{"compound": "orthorhombic Ba1 Cd1 O1 Se1", "space_group": "Cmcm, #63", "method": "r2SCAN", "cell volume per atom [Å³ per atom]": 23.2}